Calculated properties

formula & case & method & peak restoring force on Ge [eV/Å] & height gained by the germanium atom at the force maximum [Å] & trajectory angle to the surface normal upon detachment of the germanium [°] & in-plane E_k of the Ge recoil as it escapes the surface [eV] & kinetic energy E_k of the slab as the germanium atom comes free of the surface [eV] & max atomic displacement (slab atoms, at the time of Ge escape) [Å] \\
\hline
bare Si0.5Ge0.5(100), with buckled dimers (p(2×2)) & recoil ejection of Ge from the surface, kick along the outward normal to the Ge atom, which has 3 Ge-Si bonds to the surface and lies 0.05 Å below the highest atom, 1.22 nm² cell at 0 K, one trajectory after a recoil of 8.459 eV & r2SCAN molecular dynamics & 3.41 & 1.12 & 38 & 0.46 & 0.59 & 1.13 \\